Computed values

Within PET-OMat-S (machine-learned potential), Mg5S2SeTe2 [Cm, No. 8] is found to have an atomic volume of 28 Å3/atom.
Within MACE-MPA-0 (machine-learned potential), SrCo2Ge2 [I4/mmm, No. 139] is found to have an atomic volume of 18 Å3/atom.